We ran r2SCAN on glassy Ni-Al-Nb-W (22 at.% Al, 12 at.% Nb and 7 at.% W, balance Ni) (remark: a learned potential made the glass; some cells are partly ordered) and found that its KG electrical resistivity at 300 K is 158 uOhm cm. When glassy Ni-B-W-Ta (34 at.% B, 10 at.% W and 6 at.% Ta, balance Ni) is calculated with r2SCAN (remark: a learned potential made the glass), the KG electrical resistivity at 300 K is 177 uOhm cm.